Simulation summary

MnS in #136, at 5 GPa by PBEsol → magnetic moment 0.0 μB/atom